Calculated properties

Crystal; Space group; Theory; Elastic stiffness c44 [GPa]; Voigt-Reuss-Hill Poisson ratio ν_VRH; Longitudinal acoustic velocity (polycrystalline average) [km s⁻¹]; Transverse sound velocity vt of the polycrystalline aggregate [km s⁻¹]; θD from the mean sound velocity [K]
trigonal Ni2CuIn2; P3m1; PET-OMat-S (machine-learned potential); 26.05; 0.368; 4.138; 1.893; 250.2